DFT results

r2SCAN run on (021)-oriented B4C surface in #8 (remark: may be polar) finished: surface energy = 3.4 J/m2
r2SCAN+U run on Fe2P3O10 in P21/m, (10-1) surface finished: surface energy = 0.8 J/m2
r2SCAN run on NbCoSn in F-43m, (210) surface, no spin finished: surface energy = 2.5 J/m2
PBEsol run on macedonite (O3PbTi), (100) surface finished: surface energy = 0.8 J/m2